{"compound": "Pb2ZrNbO6", "space_group": "P4/mmm", "method": "LAK", "N(E) within ~0.2 eV of E_F [states/eV per atom]": 0.457}
{"compound": "Sr₂PdHgO₄", "space_group": "P4/mmm", "method": "PBE", "remark": "doubtful", "N(E) within ~0.2 eV of E_F [states/eV per atom]": 0.217}
{"compound": "Nb₂CSi", "space_group": "R3̄m", "method": "LDA", "N(E) within ~0.2 eV of E_F [states/eV per atom]": 0.651, "Fermi-surface average of v_F [10⁵ m/s]": 4.384}
{"compound": "WMoSi₄", "space_group": "C2/m", "system": "-1.5% biaxial strain in the (001) plane", "method": "PBE", "N(E) within ~0.2 eV of E_F [states/eV per atom]": 0.086}
{"compound": "NiCoIn", "space_group": "P63/mmc", "method": "PBE", "N(E) within ~0.2 eV of E_F [states/eV per atom]": 1.275, "spin polarisation of the electronic states near the Fermi level [%]": -48.15, "largest local spin magnetic moment μ_spin [μB]": 0.812}
{"compound": "InWO3", "space_group": "Pm-3m", "method": "LAK", "remark": "doubtful", "N(E) within ~0.2 eV of E_F [states/eV per atom]": 0.235}
{"compound": "ScHf₅", "space_group": "P6̄2m", "system": "at 3 GPa", "method": "PBE", "N(E) within ~0.2 eV of E_F [states/eV per atom]": 0.645}
{"compound": "AuAgSn₃", "space_group": "C2", "system": "+4.5% uniaxial strain along [100], other dimensions held", "method": "PBEsol", "N(E) within ~0.2 eV of E_F [states/eV per atom]": 0.389, "uniaxial stress σ (positive in tension) [GPa]": 3.395}
{"compound": "Fe5Pt3Ni2", "space_group": "P4/mmm", "method": "rSCAN", "N(E) within ~0.2 eV of E_F [states/eV per atom]": 0.652, "spin polarisation of the electronic states near the Fermi level [%]": -54.01, "largest local spin magnetic moment μ_spin [μB]": 3.111}
{"compound": "gamma-TiAl", "space_group": "P4/mmm", "method": "PBE", "N(E) within ~0.2 eV of E_F [states/eV per atom]": 0.897, "Fermi-surface average of v_F [10⁵ m/s]": 3.724}
{"compound": "Heusler Ni₂FeSi", "method": "PBE", "N(E) within ~0.2 eV of E_F [states/eV per atom]": 0.781, "Fermi-surface average of v_F [10⁵ m/s]": 3.505, "spin polarisation of the electronic states near the Fermi level [%]": -41.34, "Voigt–Reuss–Hill shear modulus [GPa]": 27.85, "Hill Young's modulus E_H [GPa]": 79.67, "elastic constant C11 [GPa]": 190.9}
{"compound": "W₅Ni", "space_group": "Cmmm", "system": "at 7.5 GPa", "method": "PBEsol", "N(E) within ~0.2 eV of E_F [states/eV per atom]": 0.782}